Calculated properties

- zirconium ditelluride (ZrTe2) (#12), (0 1 0) surface, 3.9 Å film: GGA-PBEsol E_surf 0.56 J/m²